Computed values

double perovskite strontium aluminum tantalate (Fm$\bar{3}$m)
functional: r2SCAN+D3(BJ)
formation enthalpy: -3.43 eV atom⁻¹

Lu2TaNbO8 (I-4)
functional: LDA
theoretical electronic band gap: 3.72 eV

ordered In$_{0.25}$Al$_{0.75}$As (I$\bar{4}$2m)
functional: r²SCAN
remark: doubtful: two programs disagree under PBEsol
atomic volume: 24.1 Å^3/atom

rhodium diarsenide (P2$_1$/c)
functional: r²SCAN
average Rh-site bond length (6 nearest neighbors): 2.468 Å

GeSc$_2$Se (R$\bar{3}$m), applied [0001]–[1$\bar{1}$00] shear of +2.25%
functional: GGA-PBEsol
remark: without LO-TO splitting
highest phonon wavenumber at q = 0 (without LO–TO splitting): 264 cm^-1

AuCo$_2$La (R3m)
functional: SevenNet-0 (machine-learned potential)
wavenumber of the lowest-lying optical phonon at the Brillouin zone centre (negative if imaginary): 61.47 cm^-1

CrHf$_2$N (Immm)
functional: GGA-PBEsol
density of electronic states g(E) within roughly 0.2 eV on either side of the Fermi level: 0.750 states/eV per atom
average band velocity magnitude at E$_F$: 2.437 10⁵ m/s
degree of spin polarisation around E$_F$: 2.96 %
Hill-averaged shear modulus G$_H$: 83.37 GPa
Hill-averaged Young's modulus: 216.7 GPa
maximum atom-resolved spin moment: 0.273 Bohr magnetons

NScTi (P3m1)
functional: HSE
remark: without LO-TO splitting
highest phonon wavenumber at q = 0 (without LO–TO splitting): 540 cm^-1